Task: estimate the PBE result for CoNiSi2 (space group P21) (-2.4% uniaxial strain along [100]).
Answer: density of states within about 0.2 eV of the Fermi energy 0.395 states/eV per atom

Q: What does LDA give for BiSbSe<sub>2</sub>Te (space group R3m, No. 160)?
A: The heat of formation is -0.26 eV/atom.

Task: estimate the PET-MAD-S 1.6 (machine-learned potential) result for Te (space group Pm-3m) (-1% biaxial strain in the (001) plane).
Answer: strain energy 2.113 meV per atom and average in-plane stress (σ<sub>xx</sub> + σ<sub>yy</sub>)/2 (tensile > 0) -1.077 GPa

Q: What does r2SCAN+rVV10 give for AuCu<sub>7</sub>O<sub>4</sub> (space group P2/m, No. 10)?
A: The calculated E<sub>g</sub> is 0.65 eV.

Q: What does PBEsol give for Ba<sub>3</sub>PbTi<sub>2</sub>O<sub>9</sub> (space group P4mm, No. 99) (at 15 GPa)?
A: The electron effective mass is 0.33 m_e.

Task: estimate the PET-OMat-S (machine-learned potential) result for CdMg<sub>4</sub>O<sub>5</sub> (space group Cm, No. 8).
Answer: bulk modulus B 108 GPa

Task: estimate the PBE result for Pb<sub>2</sub>TiNbO<sub>6</sub> (space group P4/mmm, No. 123).
Answer: ρ 8.287 g/cm³, mean NN distance 2.178 Å, unit cell dimension a 5.685 Å, lattice parameter c 4.038 Å and mean Nb-site bond distance (CN = 6) 2.014 Å

Task: estimate the PBEsol result for TaGeSi (space group P3<sub>2</sub>12, No. 153) (-1% biaxial strain in the (11-20) plane).
Answer: density of states within about 0.2 eV of the Fermi energy 0.369 states/eV per atom, strain energy 4.313 meV per atom and average in-plane stress (σ<sub>xx</sub> + σ<sub>yy</sub>)/2 (tensile > 0) -4.662 GPa

Q: What does HSE06@PBE give for hexagonal potassium antimonide?
A: The calculated minimum vertical band gap is 0.978 eV.
In the lab, it shows a band gap of 1.1 eV (hexagonal, n-type photocathode).

Q: What does PBE give for YAl<sub>2</sub>GaN<sub>4</sub> (space group Cmmm, No. 65) (+4.5% biaxial strain in the (010) plane)?
A: The electron effective mass is 0.18 m_e.

Q: What does PBE give for W<sub>2</sub>Al (space group P4<sub>2</sub>/mnm, No. 136) (+0.5% biaxial strain in the (110) plane)?
A: The density of states within about 0.4 eV of the Fermi energy is 0.536 states/eV per atom, the strain energy is 1.094 meV per atom and the average in-plane stress (σ<sub>xx</sub> + σ<sub>yy</sub>)/2 (tensile > 0) is 2.223 GPa.

Task: estimate the PET-MAD-S 1.6 (machine-learned potential) result for GeSi<sub>3</sub>O<sub>8</sub> (space group C2, No. 5) (+3% biaxial strain in the (001) plane).
Answer: volume 15.3 Å³/atom